Computed values

Crystal	Space group	Theory	Excess enthalpy over a mechanical mixture of F-43m Cu₅O₈ and F-43m Pd₅O₈ [meV per atom]	Poisson's ratio (Voigt–Reuss–Hill average)	Polycrystalline longitudinal sound velocity [km/s]	Polycrystalline transverse sound velocity [km/s]	Debye temperature derived from elastic moduli [K]
Cu₄PdO₈	F-43m	MACE-MPA-0 (machine-learned potential)	85.70	0.452	4.953	1.470	221.1